Simulation summary

crystal	system	method	remark	calculated first moment of the minority-spin Te p-derived in-gap band, measured from the VBM [eV]	calculated minority-spin Te p gap-level bottom above the VBM [eV]	calculated top of the minority-spin Te p impurity band in the band gap, measured from the valence band maximum [eV]	occupancy of the minority-spin in-gap Te p level [%]	share on Te of the minority-spin Te p level in the gap [%]
Te-doped AlN (P63mc, 1.39% of N sites substituted, 6.7×10²⁰ cm⁻³)	supercell with periodic neutral dopants, lattice constants from r2SCAN for the undoped host, m site, no spin-orbit	TASK on r2SCAN geometries	not checked against measurements	0.70	0.49	0.93	100	40